DFT results

- a-GeSiS3: hybrid DFT (HSE06) (remark: a learned potential made the glass) calculated gap without tail states 3.20 eV
- amorphous Sb40Se55Te5: r2SCAN with HSE06's shift (remark: a learned potential made the glass; this method failed a lab check: Tauc gap, between like materials) calculated Tauc gap 1.29 eV